DFT results

As measured, CaF2 (Fm-3m) has a thermal conductivity of 10 W/(m K) (300 K). DFT-r2SCAN gives CaF<sub>2</sub> (No. 225) a mean lattice thermal conductivity at 300 K of 12.35 W/(m K) and a mean lattice thermal conductivity at 300 K with a single isotope of each element of 12.44 W/(m K).
PET-OMat-S (machine-learned potential) gives GaAl<sub>3</sub>N<sub>4</sub> (No. 156) (at 5 GPa) a mean lattice thermal conductivity at 300 K of 155.7 W/(m K), a lattice thermal conductivity across the c axis at 300 K of 193.0 W/(m K), a lattice thermal conductivity along the c axis at 300 K of 80.93 W/(m K) and a mean lattice thermal conductivity at 300 K with a single isotope of each element of 162.6 W/(m K).
PET-OMat-S (machine-learned potential) predicts that AlPS<sub>4</sub> (No. 82) (biaxially strained by +1.5% in the (001) plane) has a mean lattice thermal conductivity at 300 K of 7.891 W/(m K), a lattice thermal conductivity across the c axis at 300 K of 7.890 W/(m K), a lattice thermal conductivity along the c axis at 300 K of 7.893 W/(m K) and a mean lattice thermal conductivity at 300 K with a single isotope of each element of 7.948 W/(m K).
When InP (F-43m) is measured, the thermal conductivity is 70 W/(m K) (zincblende, 300 K). DFT-PBEsol predicts that zinc-blende InP (No. 216) has a mean lattice thermal conductivity at 300 K of 65.37 W/(m K) and a mean lattice thermal conductivity at 300 K with a single isotope of each element of 66.08 W/(m K).
PET-OMAD-S (machine-learned potential) gives Ca<sub>2</sub>SSe (No. 166) a mean lattice thermal conductivity at 300 K of 9.051 W/(m K), a lattice thermal conductivity across the c axis at 300 K of 8.842 W/(m K), a lattice thermal conductivity along the c axis at 300 K of 9.469 W/(m K) and a mean lattice thermal conductivity at 300 K with a single isotope of each element of 9.497 W/(m K).
PET-OMAD-S (machine-learned potential) gives CdZnO<sub>2</sub> (No. 156) a mean lattice thermal conductivity at 300 K of 4.297 W/(m K), a lattice thermal conductivity across the c axis at 300 K of 5.274 W/(m K), a lattice thermal conductivity along the c axis at 300 K of 2.342 W/(m K) and a mean lattice thermal conductivity at 300 K with a single isotope of each element of 4.409 W/(m K).
DFT-r2SCAN gives Mg<sub>2</sub>SeTe (No. 166) (at 1 GPa) (remark: doubtful) a mean lattice thermal conductivity at 300 K of 3.063 W/(m K), a lattice thermal conductivity across the c axis at 300 K of 2.930 W/(m K), a lattice thermal conductivity along the c axis at 300 K of 3.328 W/(m K) and a mean lattice thermal conductivity at 300 K with a single isotope of each element of 3.108 W/(m K).
PET-OMat-S (machine-learned potential) gives Cd3SSe2 (P3m1) a mean lattice thermal conductivity at 300 K of 6.226 W/(m K), a lattice thermal conductivity across the c axis at 300 K of 6.190 W/(m K), a lattice thermal conductivity along the c axis at 300 K of 6.300 W/(m K) and a mean lattice thermal conductivity at 300 K with a single isotope of each element of 6.366 W/(m K).